First-principles data

Calculations on Pt1 Si4 Ta2 W1 (Pm) (-0.75% uniaxial strain along [010]) with PET-OMAD-S (machine-learned potential) yield a total energy per atom referenced to zero strain of 0.319 meV per atom and an applied uniaxial stress (σ > 0 for tension) of -1.001 GPa.

With rVV10, we obtain for GeBiGa3Te7 (P3m1) (+1.5% biaxial strain in the (0001) plane, other dimensions held) a total energy per atom referenced to zero strain of 3.684 meV per atom and a mean in-plane stress (negative in compression) of 1.236 GPa.

With r²SCAN, we obtain for Hf1 O8 Sn3 (C222) (-1.5% biaxial strain in the (001) plane) a total energy per atom referenced to zero strain of 3.934 meV per atom and a mean in-plane stress (negative in compression) of -2.863 GPa.

With PBE+D3(BJ), we obtain for InGaSe2 (R3m) (+2% biaxial strain in the (0001) plane, other dimensions held) a total energy per atom referenced to zero strain of 5.709 meV per atom and a mean in-plane stress (negative in compression) of 1.792 GPa.

Calculations on Mg3Zn2O5 (C2/m) (+1.6% biaxial strain in the (001) plane) with PBE yield a total energy per atom referenced to zero strain of 4.007 meV per atom and a mean in-plane stress (negative in compression) of 4.171 GPa.

With MACE-MPA-0 (machine-learned potential), we obtain for InPS4 (I-4) (+1.5% biaxial strain in the (100) plane) a total energy per atom referenced to zero strain of 1.343 meV per atom and a mean in-plane stress (negative in compression) of 0.548 GPa.

With PET-OMat-S (machine-learned potential), we obtain for geikielite (MgTiO3) (-1% uniaxial strain along [11-20]) a total energy per atom referenced to zero strain of 0.797 meV per atom and an applied uniaxial stress (σ > 0 for tension) of -2.379 GPa.

With PBE+D3(BJ), we obtain for Hf2S2SeTe (P3m1) (+2.4% biaxial strain in the (0001) plane) a total energy per atom referenced to zero strain of 10.92 meV per atom and a mean in-plane stress (negative in compression) of 3.152 GPa.

With PET-MAD-S 1.6 (machine-learned potential), we obtain for LiLu4AlSe8 (F-43m) (+1.2% biaxial strain in the (110) plane) a total energy per atom referenced to zero strain of 2.145 meV per atom and a mean in-plane stress (negative in compression) of 1.127 GPa.

With r²SCAN+D3(BJ), we obtain for ordered Zr0.5Ti0.5Cl4 (P2) (+1% biaxial strain in the (001) plane) a total energy per atom referenced to zero strain of 0.252 meV per atom and a mean in-plane stress (negative in compression) of 0.400 GPa.

Calculations on Al1 As2 Ga2 Sb1 (Imm2) (+0.75% uniaxial strain along [100]) with PBEsol yield a total energy per atom referenced to zero strain of 0.411 meV per atom and an applied uniaxial stress (σ > 0 for tension) of 0.732 GPa.

With PBE, we obtain for Pb3 S2 Se3 Sn2 (R-3m) (+3% biaxial strain in the (10-10) plane) a total energy per atom referenced to zero strain of 12.29 meV per atom and a mean in-plane stress (negative in compression) of 2.303 GPa.

Calculations on Ge4SSe3 (Pm) (-0.5% uniaxial strain along [001]) with LDA yield a total energy per atom referenced to zero strain of 0.112 meV per atom and an applied uniaxial stress (σ > 0 for tension) of -0.346 GPa.

Calculations on ordered In0.75Ga0.25As (R3m) (+1.2% uniaxial strain along [0001]) with rev-vdW-DF2 yield a total energy per atom referenced to zero strain of 0.996 meV per atom and an applied uniaxial stress (σ > 0 for tension) of 1.026 GPa.

Calculations on Ca1 F4 Pb1 (R-3m) (+1% biaxial strain in the (0001) plane) with PBEsol yield a total energy per atom referenced to zero strain of 0.611 meV per atom and a mean in-plane stress (negative in compression) of 1.038 GPa.

Calculations on InGa5N6 (Cm) (+1% biaxial strain in the (001) plane) with PET-OMat-S (machine-learned potential) yield a total energy per atom referenced to zero strain of 2.245 meV per atom and a mean in-plane stress (negative in compression) of 2.892 GPa.

With r²SCAN, we obtain for L10 VIr (P4/mmm) (+1.5% biaxial strain in the (001) plane) (remark: doubtful) a total energy per atom referenced to zero strain of 8.806 meV per atom.

With Stillinger-Weber (force field), we obtain for ordered CdS0.5Se0.5 (P-4m2) (+3% biaxial strain in the (110) plane) a total energy per atom referenced to zero strain of 14.62 meV per atom and a mean in-plane stress (negative in compression) of 2.866 GPa.

With PBEsol, we obtain for Ca2 K3 O6 Sb1 (Fddd) (+1.12% shear strain between [001] and [010]) a total energy per atom referenced to zero strain of 0.239 meV per atom and a shear stress σs of 0.470 GPa.

With PET-OMAD-S (machine-learned potential), we obtain for ordered Sn0.75Si0.25O2 (C2/m) (-0.5% biaxial strain in the (001) plane) a total energy per atom referenced to zero strain of 0.508 meV per atom and a mean in-plane stress (negative in compression) of -1.500 GPa.

With PBE, we obtain for N3 Nb1 Ti2 (P-3m1) (+2.4% biaxial strain in the (0001) plane) (remark: doubtful) a total energy per atom referenced to zero strain of 14.43 meV per atom.

With PET-OMat-S+D3(BJ) (machine-learned potential), we obtain for Br3 Cs1 V1 (P63/mmc) (-3% biaxial strain in the (0001) plane) a total energy per atom referenced to zero strain of 6.848 meV per atom and a mean in-plane stress (negative in compression) of -1.308 GPa.

Calculations on Pb2P2O7 (P21/c) (+1.5% biaxial strain in the (001) plane) with PBE yield a total energy per atom referenced to zero strain of 1.192 meV per atom and a mean in-plane stress (negative in compression) of 0.704 GPa.

Calculations on Ag2ClBr (Imma) (+3.6% biaxial strain in the (001) plane) with PET-MAD-S 1.6 (machine-learned potential) yield a total energy per atom referenced to zero strain of 6.209 meV per atom and a mean in-plane stress (negative in compression) of 1.325 GPa.